DFT results

| Formula | Symmetry | Case | Functional | Remark | Result | measured |
|---|---|---|---|---|---|---|
| RuCuZn2 | Fm-3m | - | PET-OMat-S (machine-learned potential) | - | E_form -0.02 eV per atom | - |
| Zr3C2N | - | (10-10) film, about 8 Å thick ({211} on the underlying cubic axes), with Si for the outermost C | DFT (PBEsol) | - | WF 4.35 eV | - |
| HfCrFeAl | F-43m | (110)-oriented surface, 4.3 Å film | PBEsol+DMFT | - | long-time d-shell moment in the paramagnet (maximum over sites) 3.194 μB; maximum equal-time d-shell moment 3.502 μB | - |
| SrLa4 | I4/mmm | (110)-oriented surface, 7.8 Å film | DFT (PBEsol) | - | E_surf 0.68 J m-2 | - |
| Hg4S2SeTe | I-42m | neutral sulfur vacancy (V_S), 32-atom cell | GW (G0W0@r2SCAN) | doubtful | computed widest DOS gap near the Fermi level EF 0.470 eV; computed ε(lowest unoccupied) − ε(highest occupied) 0.470 eV | - |
| ScAgP2Se6 | P-31c | 2D slab, 2 layers | HSE06+D3 | - | avg. NN distance rNN 2.308 Å; z_max − z_min of the atomic positions 10.40 Å; mean interlayer spacing ⟨d⟩ 6.888 Å | - |
| CuAu-type CuInS2 | - | niobium-on-indium substitution (Nb_In), 1 in 8 | DFT (PBEsol) | - | computed widest DOS gap near the Fermi level EF 0.314 eV; computed ε(lowest unoccupied) − ε(highest occupied) 0.084 eV | undoped CuInS2 (I-42d): band gap 1.55 eV (bulk) |
| Y5SnSe4 | I4/m | - | DFT (r2SCAN) | - | near-Fermi-level density of states (DOS, window half-width ≈ 0.2 eV) 0.423 states/eV per atom | - |
| W2TiSiC4 | P3m1 | (11-20)-oriented surface, 6.4 Å film | r2SCAN+SOC | doubtful: the cells may differ in a second way, such as a distortion that only some of them made, so their differences needn't come from the stated change | near-Fermi-level density of states (DOS, window half-width ≈ 0.2 eV) 0.270 states/eV per atom | - |
| URhAl | P-62m | - | DFT (r2SCAN) | - | near-Fermi-level density of states (DOS, window half-width ≈ 0.4 eV) 1.069 states/eV per atom; degree of spin polarisation around EF 43.52 %; largest local spin magnetic moment μ_spin 2.087 μB | ordered moment 0.94 μB (ZrNiAl type, for U, polarized neutron diffraction) |
| MgY6Ru5 | C2/m | palladium-on-ruthenium substitution (Pd_Ru) (site 3 of 3), 1 in 10 | r2SCAN+rVV10 | - | near-Fermi-level density of states (DOS, window half-width ≈ 0.4 eV) 0.525 states/eV per atom | - |
| Y2ScGa6 | P6/mmm | (10-10) surface, 19.0 Å film | HISS | - | WF 4.31 eV | - |
| CsTl3Cd2Ti2O8 | P-4 | - | mBJ | - | reciprocal of the direction-averaged inverse hole effective mass 1.862 m₀; median energy of optical excitations 7.191 eV | - |
| K4Ta3NbO12 | R-3m | - | DFT (r2SCAN) | - | lattice parameter along the a axis 5.645 Å; c-axis length 27.66 Å | - |
| InGaAl2N4 | I-42m | neutral indium vacancy (V_In), 40-atom cell | DFT-LDA | - | computed widest DOS gap near the Fermi level EF 1.339 eV; computed ε(lowest unoccupied) − ε(highest occupied) 0.391 eV | - |
| KNb3O8 | Cmcm | S substituting for O (site 4 of 5), 3.12% S | DSH | - | computed widest DOS gap near the Fermi level EF 4.300 eV; computed ε(lowest unoccupied) − ε(highest occupied) 4.300 eV | undoped KNb3O8 (Cmcm): optical gap 3.06 eV (solid-state synthesis, photocatalyst powder) |